Simulation summary

We ran HSE on the vacancy-Li pair (V_Si–Li_i) in α-quartz SiO2 (#154) (most favourable atomic arrangement for each defect charge) (remark: not checked against measurements) and found that its relaxation volume (charge -2, Fermi level at the valence band top) is 13.5 Å³ and its relaxation volume (charge -2, Fermi level at the conduction band bottom) is -20.2 Å³.